* a-InGaO (In:Ga = 1:2), Ga atom (neighbours O at 1.81, 1.86 and 1.88 Å; H at 1.58 Å; nearest metal Ga at 2.90 Å; 1.58 Å from the defect) at an O vacancy holding one H (charge 0; as H on metal; the missing O was bonded to 1 In and 2 Ga; nearest metals Ga at 1.7 Å, In at 2.1 Å, Ga at 2.4 Å, In at 3.0 Å and Ga at 3.6 Å): HSE06 on r2SCAN geometries (remark: not checked against measurements; a learned potential made the glass; it may ionize in a larger cell; this method's Ga and In couplings were 30 to 70% too small in two measured radicals; the isotropic part lacks core polarization; this form is never the stable one in HSE06) isotropic component of the ⁶⁹Ga hyperfine coupling tensor 125 MHz, smallest-magnitude principal value of the ⁶⁹Ga hyperfine tensor 114 MHz, ⁶⁹Ga hyperfine coupling A_yy (intermediate-magnitude principal value) 115 MHz, ⁶⁹Ga hyperfine principal value (largest in magnitude) 145 MHz
* clean monoclinic HfO₂(1̄11) surface, N atom (in C6H4N3; bonded to N and C) of reacted benzotriazole (split into C6H4N3 (on Hf) and H (on O)), coverage 0.76 × 10¹⁴ cm⁻²: HSE06 ΔSCF on r2SCAN+rVV10 geometries (remark: its lab check passed, but had no case like this; other products may be lower) N 1s core-level binding energy (CLBE, from the surface's pre-adsorption vacuum level, aligned to one measured peak) 404.31 eV
* oxygen vacancy (V_O) close to the interface between amorphous Hf₀.₅Zr₀.₅O₂ and amorphous SiO₂, 1.3 Å into the amorphous Hf0.5Zr0.5O2 from interface 2, total charge +1, reaction: H in the O vacancy → the vacancy + H on a nearby anion: r²SCAN (remark: one path at one site in one model; not checked against measurements) forward activation energy 2.63 eV, backward barrier 0.31 eV, reaction energy ΔE_r (E_FS − E_IS) 2.32 eV
* Pt monomer on Zn(0001): transition-state theory on r2SCAN+rVV10 (remark: this method missed its lab check on barriers; the adatom is metastable, as it's lower once it enters or rearranges the surface; the prefactor is assumed, and may be tenfold off) exchange rate per path with a surface atom at 25 °C 5200 s⁻¹, exchange rate per path with a surface atom at 100 °C 430000 s⁻¹, exchange rate per path with a surface atom at 250 °C 7.3e+07 s⁻¹, exchange rate per path with a surface atom at 400 °C 1.3e+09 s⁻¹
* bilayer of H-MoSTe (S-Mo-Te from the bottom) midway between AbA BaB and AbA CbC stacking, stacking order: bottom → top, anions: uppercase: LDA (remark: not checked against measurements; rough, as the gap is nearly or fully closed) energy relative to AbA BaB stacking 35.62 meV per unit cell, interlayer distance between facing atomic planes 3.258 Å, change in electrostatic potential from the bottom vacuum to the top vacuum 2501.0 mV
* ZrCl₄ on clean TiC(100), undissociated, 0.82 molecules/nm²: vdW-DF2 (remark: the same calculation in r2SCAN+rVV10 missed its lab check) binding energy to the surface (negative if bound) -2.03 eV
* gas-phase MoH₂Cl₂···SiH₄ adduct formed prior to ligand exchange to MoH₃Cl and SiH₃Cl, triplet spin state: PW6B95-D3(BJ)//ωB97X-D3(BJ) (remark: not checked against measurements) enthalpy minus the summed enthalpies of the isolated reactants, all at 298 K -31.0 kJ/mol
* 4-atom Mn cluster on the Al(111) surface, lowest-energy geometry found, no chemical reaction with the support: RPBE (remark: the same calculation in r2SCAN+rVV10 missed its lab check) binding energy per atom relative to isolated adatoms (positive = bound) 0.51 eV, energy to remove one atom from the cluster as an isolated adatom 0.60 eV, average energy per atom needed to remove all atoms of the cluster from the surface to vacuum as free atoms 2.35 eV
* HfZrO₄ (No. 7), N_O–Si_Hf pair, polar orthorhombic phase, Hf and Zr in alternate (001) planes, charge 0, spin 1/2, on the O site with 2 Hf and 1 Zr at a mean 2.11 Å, about C1 symmetry, nucleus: N with 1 Si at 1.83 Å, 1 Hf at 2.25 Å and 1 Zr at 2.32 Å, part of the defect and with the most spin: PBEsol on HSE06 geometries (remark: this charge is never the stable one) ¹⁴N isotropic hyperfine coupling constant 19.5 MHz, nitrogen-14 anisotropic hyperfine parameter (A∥ − a)/2 34.5 MHz, ¹⁴N NQCC 4.46 MHz, N↑ − N↓ in the atom's Voronoi cell 0.763 electrons
* structurally distorted (100)-oriented cubic TaN with a bare surface, surface Ta atom (bonded to 5 N, and to Pt of the adsorbate; 0.5 Å below the adsorbate-free surface's top heavy atom) beside intact adsorbed Pt(MeCp)Me3, coverage 0.65 × 10¹⁴ cm⁻²: r2SCAN+rVV10 (remark: the thin slab distorts; the surface is metastable, as it has a lower form; partly dissociated, with a bond stretched by over 18%) min. Ta-N bond distance 2.14 Å, maximum bond distance r_max(Ta–N) 2.31 Å, length of the Ta-Pt bond to the adsorbed species 2.65 Å
* InP (F-43m), O on P's site at the In core of the 30° Shockley partial, Burgers vector 1/6⟨112⟩, line along ⟨110⟩, glide plane (111), core structure: glide set, with its core atoms paired along the line, one defect per 16.7 Å of line: HSE06 on r2SCAN geometries (remark: not checked against measurements) lowest-formation-energy charge state in the dislocation core, E_F − E_V = 65% of E_g 1 e, ground-state charge of the defect in bulk material away from the dislocation, Fermi level 65% of the gap above the valence band edge 1 e, Fermi level above the bulk VBM at which the defect in the bulk changes between charge states +1 and 0 1.14 eV
* Si₂N₂O (No. 36), point defect Ge_Si, total magnetic moment 0 μB for q = 0 and 1 μB for q = -1: HSE06 + one-dimensional multiphonon theory (remark: one charge is never the lowest (negative U); from an extrapolated curve; such values missed their lab check badly, and real capture can be far faster) direct multiphonon-emission cross section for conduction-band electron capture at room temperature, q = 0 3.6e-18 cm², direct multiphonon-emission cross section for conduction-band electron capture at 150 K, q = 0 1.1e-20 cm², direct multiphonon-emission cross section for conduction-band electron capture at 450 K, q = 0 4.7e-17 cm², direct multiphonon rate coefficient for electron capture at room temperature into the defect with initial charge q = 0 6.3e-11 cm³/s, E_a of the electron capture cross section around 300 K, defect initially in charge state 0 0.19 eV
* CH3CHO adsorbed on Al/Ru-terminated RuAl(110): RPBE//rev-vdW-DF2 (remark: the same calculation in rev-vdW-DF2 missed its lab check) ΔE_ads (negative for stable adsorption) -0.54 eV, formation energy referenced to gas-phase CH₄, H₂O and H₂ 2.17 eV
* hydrolytic cleavage of the germanium–silicon bond of the SiGe model compound Ge(SiH₃)(OH)₂-SiH₃ by H2O in an aqueous medium, pure water, 4 explicit water molecules added, via the associative pathway: LC-ωPBE-D3(BJ)/SMD//B3LYP-D4 (remark: this method missed its lab check) Gibbs free energy of the reactant complex relative to the separated reactants at 25 °C 17.1 kJ/mol, free energy of intermediate 1 (adduct) at 25 °C with respect to the separated reactants 90.8 kJ/mol, Gibbs energy at 25 °C of the second transition state, where the germanium–silicon bond breaks, referenced to infinitely separated reactants 163.3 kJ/mol, Gibbs energy of the 2nd intermediate with respect to the infinitely separated reactants at 25 °C (bond ruptured, new group attached to the centre) 160.2 kJ/mol, relative Gibbs energy of the third transition state (hydrogen transfer, 25 °C, separated reactants = 0) 163.7 kJ/mol, relative Gibbs energy of the post-reaction complex (25 °C, separated reactants as zero) -7.3 kJ/mol
* surface reaction Ir(hfac)(CO)₂* -> Ir(CF₃C(O)CC(CF₃)O)(CO)₂* + H* over the (211) facet of Ir precovered with 4.4 Al per nm², 1.82 nm² cell, hfac: hexafluoroacetylacetonate: harmonic transition-state theory on RPBE//rev-vdW-DF2 (remark: it may split as it lands; the barrier may be too high, as the path starts above the reactants' lowest state; may be too fast, as any rise to the separated fragments isn't counted) log10 of the rate constant of the forward reaction in s⁻¹ at 200 °C -10.3, log10 of the rate constant of the forward reaction in s⁻¹ at 300 °C -6.4, log10 of the rate constant of the forward reaction in s⁻¹ at 400 °C -3.7
* the reaction N2H4* → 2 NH2* on Ru(0001) precovered with 3.1 Me-amd per nm², 1.59 nm² cell, Me-amd: N,N'-dimethylacetamidinate: RPBE//rev-vdW-DF2 reverse activation energy relative to the separately adsorbed products 2.71 eV
* 4H-SiC (No. 186), C_Si–V_Si pair, h and k Si sites, moment 0 μB for q = 0 and 1 μB for q = -1, metastable structure for q = -1: HSE06 (remark: the spin is unsure; may be a broken-symmetry spin state; such values missed their lab check) Franck–Condon relaxation energy in charge state 0 after a vertical transition from charge state -1 0.33 eV, mean number of phonons emitted (Huang–Rhys factor) on relaxing in charge state 0 from the charge -1 geometry 5.2, effective mode energy in charge state 0, one-dimensional 0/-1 configuration coordinate 55 meV, Franck–Condon relaxation energy in charge state -1 after a vertical transition from charge state 0 0.29 eV, mean number of phonons emitted (Huang–Rhys factor) on relaxing in charge state -1 from the charge 0 geometry 4.7, effective mode energy in charge state -1, one-dimensional 0/-1 configuration coordinate 52 meV
* wurtzite BeO (No. 186), point defect Rh_Be: HSE06 (remark: less sure for a partly filled d or f shell; the host's gap may be too narrow) (2+/1+) CTL above the VBM 1.45 eV, (2+/1+) CTL below the CBM 8.12 eV, (1+/0) CTL above the VBM 3.08 eV, (1+/0) CTL below the CBM 6.49 eV, (0/1-) CTL above the VBM 5.28 eV, (0/1-) CTL below the CBM 4.29 eV
* perovskite BaTiO3 with 1 Al for Ti and 1 interstitial H in 8 formula units, lowest arrangement found, stress-free, space group P1, pseudocubic axes a ≤ b ≤ c, single domain at 0 K and fixed strain: PBEsol (remark: the same calculation in r2SCAN+rVV10 missed its lab check; the cell is polar, so this may be a frozen ferroelectric's response) lowest eigenvalue of ε(0) 34.3, middle principal value of the diagonalised static permittivity tensor 56.4, maximum principal static relative permittivity 213
* polar orthorhombic (Pca21) HfO2 with Y on 12.5% of the cation sites and Mo on 6.25% of the cation sites, stress-free, one quasi-random Hf26Y4Mo2O64 cell: HSE06 (remark: not checked against measurements) Hill bulk modulus, B_H 172 GPa, Hill shear modulus, G_H 95 GPa
* clean AlN(000-1)-2×2 with Al adatoms, reaction GaCl3(g) → GaCl2* + Cl* (dissociative adsorption; GaCl2 goes to the N rest atom and Cl to the Al adatom) at an adatom and the nearest rest atom (bare Al and bare N), 1.00 nm² cell: r2SCAN+rVV10 (remark: not checked against measurements; other bonds change too) energy of the product relative to the separated reactants -4.85 eV
* near-interface O interstitial in the o-Hf₀.₅Zr₀.₅O₂(100)/a-Al₂O₃ stack, 4.7 Å into the orthorhombic Hf0.5Zr0.5O2 from interface 2, bonded to 1 Hf + 2 Zr at charge 0, bonded to 2 Hf + 2 Zr at charge -2: r²SCAN (remark: one site in one model; the defect moves or rebonds away from this site; its depth differs with its charge; the same calculation in HSE06 missed its lab check) E_t − E_V (0/-2, o-Hf₀.₅Zr₀.₅O₂) 1.48 eV
* hydroxyl-covered (0001) plane of α-phase Al₂O₃ with 15.3 × 10¹⁴ bridging OH groups per cm², ordered monolayer of the silanetriol C11H27NO3Si (O-H* + R-Si(OH)3 → O-Si(OH)2R* + H2O, R = 11-aminoundecyl): optB88-vdW on rev-vdW-DF2 geometries (remark: this kind of calculation missed its lab check; the silanes aren't cross-linked) most favorable packing density by energy per molecule (3.41 or 5.11) 3.41 molecules/nm²
* Co/Si-terminated CoSi(100) with one Si atom 3.0 Å below the surface replaced by Pd: rev-vdW-DF2 vertical offset of Pd above the highest atoms of the clean substrate -2.93 Å, Pd displacement from the ideal lattice site 0.06 Å, distance between Pd and the closest Co atom 2.49 Å, distance between Pd and the closest Si atom 2.60 Å, Pd Bader charge -0.46 e, maximal displacement magnitude among host atoms 0.33 Å
* bare monoclinic ZrO2(-111), ordered monolayer of the alcohol C10H5F17O (R-OH → RO* + H*, R = 1H,1H,2H,2H-perfluorodecyl, H* on a surface anion), 2.25 molecules per nm², 1 per cell: optB88-vdW on rev-vdW-DF2 geometries (remark: not checked against measurements) ΔE_rxn per molecule (vs uncoated surface + gas, negative if favourable) -2.68 eV
* Ta₂N (No. 164), free-standing 0.46 nm diameter [0001] nanowire, periodic Ta₄N₂ cell of 6 atoms, current parallel to the wire, at 300 K: PBEsol on rescaled r2SCAN geometries (remark: not checked against measurements) conductance in the ballistic limit 1.68 G₀, ballistic conductance per unit cross-sectional area 0.802 ×10¹⁵ S/m², ratio of ballistic conductance per cross-sectional area to that of the bulk 0.880, bulk-normalized conductivity (CRTA, same τ as bulk) 0.545, majority-spin fraction of the ballistic conductance 70 %
* Pt (No. 225), Pd on Pt's site at the 1/2⟨110⟩ 60° dislocation, dislocation with b = 1/2⟨110⟩ lying along ⟨110⟩ in the (111) slip plane, defect–image distance 8.3 Å along the line: PBEsol (remark: the same calculation in r2SCAN missed its lab check in other metals) E_b to the dislocation, positive if attractive 0.03 eV
* Al(CH3)2 adsorbed on Al/Ni-terminated NiAl(110) precovered with 22.4 Ni per nm², 0.94 nm² cell: rev-vdW-DF2 (remark: an adsorbed state may be short-lived) minimum adsorbate–surface Al–Ni distance 2.44 Å, minimum adsorbate–surface C–Ni distance 2.02 Å, longest aluminum-carbon bond length in the adsorbate 2.23 Å, longest carbon-hydrogen bond length in the adsorbate 1.11 Å
* single Mn adatom at a densely packed step edge of V(110): transition-state theory on PBEsol (remark: the same calculation in r2SCAN+rVV10 missed its lab check on barriers; functionals disagree on its spin) terrace diffusion hop rate per path at 25 °C 3.2e+09 s⁻¹, terrace diffusion hop rate per path at 100 °C 1.2e+10 s⁻¹, terrace diffusion hop rate per path at 250 °C 5.4e+10 s⁻¹
* Ta(CH₃)₃Cl₂(ads) → Ta(CH₂)(CH₃)₂Cl₂(ads) + H(ads) on TaSi₂(101̄2) (Si termination, I precoverage 6.5 nm⁻²), 1.53 nm² of surface per periodic cell: harmonic transition-state theory on rev-vdW-DF2 (remark: this method missed its lab check on clean surfaces' barriers; the surface itself rearranges; the layer rearranges into a higher form than its reference, and a lower one may exist; the search may have missed a lower arrangement of the layer; may be too fast, as any rise to the separated fragments isn't counted) log₁₀ of the reaction probability per gas-surface collision at 300 °C, without blocking by the layer -21.3
* zinc-blende ZnS (F-43m), Sn on S's site: HSE06 (remark: the host's gap may be too narrow) (0/1-) CTL above the VBM 2.32 eV, (0/1-) CTL below the CBM 1.05 eV, (1-/2-) CTL above the VBM 3.04 eV, (1-/2-) CTL below the CBM 0.34 eV
* β-Si₃N₄(0001) terminated with 6.0 NH₂ and 6.0 NH groups per nm², reaction Ga-N-H* + Ti(NMe2)4 → Ga-N-Ti(NMe2)3* + HNMe2 (next cycle's ligand exchange; following N-H* + GaMe3 → N-GaMe2* + CH4 and then N-GaMe2* + NH3 → N-GaMe(NH2)* + CH4 and then N-GaMe(NH2)* + NH3 → N-Ga(NH2)2* + CH4; the grafted Ga is bonded to one N and one NH2 of the surface), calculated in a cell of 1.50 square nanometers: rev-vdW-DF2//r2SCAN+rVV10 (remark: not checked against measurements) ΔE_ads of the pre-reaction complex (negative when bound) -0.72 eV, E_rxn (non-interacting reactants to non-interacting products) -0.23 eV, E_rxn at the preferred site among those considered (non-interacting reactants to non-interacting products) -0.50 eV, E(adsorbed products before desorption) − E(separated reactants) -0.47 eV, desorption energy E_des of the gaseous product 0.24 eV